{"formula": "PbGa2I6", "sg": "R3", "xc": "r²SCAN+rVV10 shifted to the HSE06 gap", "refractive index at 589 nm (across c)": 2.45, "refractive index at 589 nm (along c)": 2.47}
{"formula": "C10H28Cl4P4Si", "sg": "#2", "xc": "HSE06 hybrid DFT", "computed band gap [eV]": 4.5}